1. PtCoFe2 in Cmmm: MACE-MPA-0 (machine-learned potential) lowest Γ-point phonon frequency excluding acoustic modes (imaginary reported as negative) 88.27 cm^-1
2. ordered Ge1.5Si1.5N4 in P-6, +1.5% biaxial strain in the (0001) plane: DFT (PBEsol) volume 11.6 A^3/atom
3. antiperovskite ZnFe3C: PET-OMat-S (machine-learned potential) bulk elastic modulus 172 GPa
4. W3V2C2N3 in Pm, -1.5% biaxial strain in the (001) plane: DFT (PBEsol) mean density of states in a window of roughly ±0.2 eV centred on E_F 0.181 states/eV per atom